DFT results

free-standing (-111) slab of monoclinic (P21/c) HfO2 with 6 cation layers, bare, doped with 1 Ce for Hf per 44 Å² cell, dopants in the second cation layer by one-shot HSE06 on r2SCAN+rVV10 orbitals and geometries (remark: not checked against measurements) => solution energy (taking up fluorite CeO2 and giving off monoclinic HfO2) 0.828 eV per Ce